Simulation summary

1. ScGa₂Si [P4/mmm]: DFT (r2SCAN) states at the Fermi level 0.34 per eV per atom
2. Pd₆Cu₅Sn [Cmmm]: DFT (r2SCAN) absorption of a small sphere in water (400 to 700 nm) 21 μm²/μm³, absorption of a small sphere in water (700 to 1350 nm) 4.6 μm²/μm³
3. Ag₂Sb₃Te₃Se₂ [I4/mmm]: r²SCAN+rVV10 nearest neighbours (Sb–Se) 2.60 Å, nearest neighbours (Ag–Se) 2.68 Å, nearest neighbours (Sb–Te) 3.11 Å
4. Cs₃Cr₂Se₄ [C2/c]: r²SCAN+rVV10 mean Bader basin volume (Cs) 38.2 Å³, mean Bader basin volume (Cr) 14.3 Å³, mean Bader basin volume (Se) 38.7 Å³
5. NbBi [Pmma]: r²SCAN+rVV10 interband ε2 (3 eV) 19, interband ε2 (5 eV) 11
6. YSiF7 [P21/c]: r²SCAN shifted to the HSE06 gap refractive index at long wavelengths 1.43, electronic permittivity 2.06, refractive index at 589 nm 1.44, birefringence at long wavelengths 0.016, birefringence at 589 nm 0.017, Abbe number 120
7. Zn₂CrO₄ [Imma]: r²SCAN+U magnetisation 0.32 T, spin polarisation at Fermi level 100 %
8. K₂UO₂Se₂ [C2/m]: DFT (r2SCAN) nearest neighbours (U–O) 1.83 Å, nearest neighbours (K–O) 2.78 Å, nearest neighbours (U–Se) 2.85 Å
9. Ba₄AsPCl₂ [P2/m]: r²SCAN+rVV10 hole mass (along b) 1.4 m_e, hole mass (at 4° from the normal to the bc plane) 4.5 m_e, hole mass (at 4° from c) 11 m_e
10. Pt₂Cu₃Zn₄ [C2/m]: DFT (r2SCAN) volume 13 Å³ per atom
11. Zr₆Co₂Ir [Immm]: DFT (r2SCAN) formation energy -0.3 eV per atom
12. Zr2MoO4(PO4)2 [Pbcn]: DFT (r2SCAN) elastic constant (C44) 48.4 GPa, elastic constant (C55) 29.8 GPa, elastic constant (C66) 29.8 GPa
13. RbK₂PuI₆ [R3]: r²SCAN+rVV10 volume 48 Å³ per atom
14. YFeSi₃ [Cmmm]: DFT (r2SCAN) calculated band gap 0.0 eV
15. high-temperature LaIr₂Si₂: DFT (r2SCAN) mean interband ε2 from 800 to 2500 nm 30
16. Nd2NiMnO6 [P21/c]: r²SCAN+U nearest neighbours (Mn–O) 1.91 Å, nearest neighbours (Ni–O) 2.03 Å, nearest neighbours (Nd–O) 2.36 Å